Computed values

Calculations on AlInO₃ [R3c] with DFT (LDA) yield an enthalpy of formation of -2.56 eV atom⁻¹.

With DFT-PBE, we obtain for P_Al⁰ in AlP [Imm2] ((110) biaxial strain ε = -1%, 32-atom cell, Al-rich limit) (remark: doubtful: it includes the strain energy of another functional's geometry) a formation energy of 4.34 eV.

With MACE-MPA-0 (machine-learned potential), we obtain for ScBiO₂Se [Cmcm] an enthalpy of formation of -2.01 eV atom⁻¹.

Calculations on the (11-20) surface of AgCu [R-3m] (9.6 Å film) with WC yield a density of electronic states g(E) within roughly 0.2 eV on either side of the Fermi level of 0.285 states/eV per atom.

With SevenNet-l3i5 (machine-learned potential), we obtain for WIrO₄ [Cmmm] a volume of 11.6 Å³ per atom.

With MACE-MPA-0 (machine-learned potential), we obtain for AgCuIn₄ [I422] a bulk elastic modulus of 54 GPa.

With PBE+D3, we obtain for Va_Ga⁰ in a sheet of GaSe (36 atoms/cell) (remark: doubtful) a total spin magnetic moment of the cell of 0.433 μB and a maximum local spin moment of 0.019 μB.

Calculations on the (100) surface of stishovite (SiO2) [P42/mnm] (12.7 Å film) with PET-MAD-S 1.6 (machine-learned potential) yield an E_surf of 1.27 J/m^2. When SiO2 (phase not stated) is measured, the mean surface energy is 0.307 J/m² (silica).

With DFT-PBEsol, we obtain for a (110) film of InSb (thickness of about 9 Å, with substitution of the outermost Sb by As) an E_vac − E_VBM of 4.74 eV.

Calculations on SiC3 [P-4m2] with PET-OMat-S (machine-learned potential) yield a volume of 8.1 Å³ per atom.

Calculations on ordered MgHf₀.₅Zr₀.₅O₃ [R3] with DFT-PBE yield a bulk elastic modulus of 147 GPa.

Calculations on an ordered In₀.₅Ga₀.₅As(100) slab [C2] (21.1-Å-thick slab) with DFT-PBE yield a calculated smallest valence-to-conduction band gap at the same k-point of 0.395 eV. Measurements on bulk In0.5Ga0.5As (alloy, F-43m) find a band gap of 0.75 eV.

Calculations on P substituting for C in a sheet of C (3.12% P) with DFT-PBE yield an EA of 4.22 eV.

With DFT-PBEsol, we obtain for Cuᵢ⁰ in sinoite (Si₂N₂O) (30 atoms/cell) a max. displacement of host atoms of 0.158 Å.

Calculations on hcp Rh [P6₃/mmc] with DFT-PBEsol yield a cell length a of 2.695 Å, a c-axis lattice parameter of 4.347 Å, a calculated density of 12.50 g/cm3, a nearest-neighbor distance averaged over all atoms of 2.673 Å and a minimum distance between any two atoms of 2.673 Å. Experiment gives Rh (Fm-3m) a density of 12.41 g/cm³ (at STP).

With PET-MAD-S 1.6 (machine-learned potential), we obtain for a Rh₃Te₄(001) slab [C2/m] (11.8-Å-thick slab) an E_surf of 1.12 J/m^2.